First-principles data

Si1 Ti1 (space group Cmmm) by DFT (LDA) (remark: doubtful: it includes the strain energy of another functional's geometry) → formation enthalpy -0.6 eV atom⁻¹; vs expt.: Si1 Ti1 (Pnma): formation enthalpy = -164.6 kJ/mol (298 K)
Hf2 S4 Se1 Te3 Zr2, two-dimensional crystal by PET-MAD-S 1.6 (machine-learned potential) → formation enthalpy -1.5 eV atom⁻¹
Ge1 Si1 Ta1 Ti1 (space group Cm) by PET-OMat-S (machine-learned potential) → formation enthalpy -0.3 eV atom⁻¹
Mo1 Se1 Te1 (space group Pm), two-dimensional crystal, 1-layer by optB88-vdW (remark: doubtful: it includes the strain energy of another functional's geometry) → formation enthalpy -0.3 eV atom⁻¹
Al3 Cu4 (space group R-3m) by PET-OMat-S (machine-learned potential) → formation enthalpy 0.0 eV atom⁻¹
CoAg2Sn2 (space group P-6m2) by DFT-PBE (remark: doubtful: it includes the strain energy of another functional's geometry) → formation enthalpy 0.1 eV atom⁻¹
C40 WSi2 by PW91 (remark: doubtful: it includes the strain energy of another functional's geometry) → formation enthalpy -0.2 eV atom⁻¹; vs expt.: WSi2 (MoSi2-type, C11b, I4/mmm): formation enthalpy = -92 kJ/mol (298 K)
WCr2Si6 (space group C222) by DFT (r2SCAN) (remark: doubtful: it includes the strain energy of another functional's geometry) → formation enthalpy -0.2 eV atom⁻¹
B4P3N (space group P63mc) by PBE+D3(BJ) (remark: doubtful: it includes the strain energy of another functional's geometry) → formation enthalpy -0.4 eV atom⁻¹
Ti2S3Te (space group P3m1) by r²SCAN+rVV10 (remark: doubtful: it includes the strain energy of another functional's geometry) → formation enthalpy -1.2 eV atom⁻¹
S2 Ta1 (space group R-3m), two-dimensional crystal, 1-layer by vdW-DF2 → formation enthalpy -1.1 eV atom⁻¹
beta-Sn3N4 by SevenNet-0 (machine-learned potential) → formation enthalpy 0.2 eV atom⁻¹
Ag4 Au2 In5 Sn1 (space group Cm) by DFT-PBE (remark: doubtful: it includes the strain energy of another functional's geometry) → formation enthalpy 0.0 eV atom⁻¹
double perovskite LiSr2ReO6 (space group I4/m) by SevenNet-l3i5 (machine-learned potential) → formation enthalpy -2.3 eV atom⁻¹
Pb1 S1 Se1 Ta1 (space group P31m) by DFT-PBE (remark: doubtful: it includes the strain energy of another functional's geometry) → formation enthalpy -0.7 eV atom⁻¹
Se2 Te7 (space group P1) by DFT-PBE → formation enthalpy 0.0 eV atom⁻¹
Ag1 Cu1 In4 (space group I422) by MACE-MPA-0 (machine-learned potential) → formation enthalpy 0.0 eV atom⁻¹
Sc3Al2N5 (space group Immm) by DFT-PBEsol → formation enthalpy -1.7 eV atom⁻¹
As3 H5 O10 (space group P-1) by DFT (LDA) → formation enthalpy -1.3 eV atom⁻¹; vs expt.: (As2O5)3(H2O)5 (phase not stated): formation enthalpy = -1007.5 kcal/mol (298 K)
Cd1 In1 Ni2 Zr1 (space group Cmmm) by DFT-PBE (remark: doubtful: it includes the strain energy of another functional's geometry) → formation enthalpy -0.2 eV atom⁻¹
Ag6 Cu8 Ni1 Pt1 (space group Pm) by PW91 (remark: doubtful: it includes the strain energy of another functional's geometry) → formation enthalpy 0.1 eV atom⁻¹
3R-WS2 (space group R3m), two-dimensional crystal, 1-layer by PET-OMat-S+D3(BJ) (machine-learned potential) → formation enthalpy -0.9 eV atom⁻¹
B2NP (space group P3m1) by DFT (LDA) (remark: doubtful: it includes the strain energy of another functional's geometry) → formation enthalpy -0.5 eV atom⁻¹
ordered Sc0.6In0.4N (space group R-3m) by DFT-PBEsol → formation enthalpy -1.2 eV atom⁻¹